PBEsol gives cubic MnCrTa2 (Fm-3m) a DOS near EF (about ±0.2 eV) of 0.750 states/eV per atom, a mean Fermi velocity ⟨vF⟩ of 4.023 10⁵ m/s, a Hill shear modulus of 100.2 GPa, a polycrystalline Young's modulus (Hill) of 265.0 GPa, a C11 of 450.0 GPa and a C12 of 147.2 GPa.